First-principles data

- InCrO$_{2}$ (#166), Ni on the Cr site, 1 in 7: vdW-DF2 (remark: doubtful: the moment doesn't fit the electron count, so bands are partly filled on this k-mesh) net spin moment of the cell 17.4 μB, largest spin moment on one atom 2.700 μB
- AgC2N2H4S (P-1), P substituting for N (2-fold site), 1 in 12: HSE06 substitution energy 1.4 eV
- Ir$_{2}$Rh (#123), neutral Rh-site vacancy, 54-atom cell: r²SCAN density of states within about 0.4 eV of the Fermi level 1.038 states/eV per atom
- LaBS$_{3}$(100) surface (#11), 20.1 Å film: HSE06 ionization energy 6.1 eV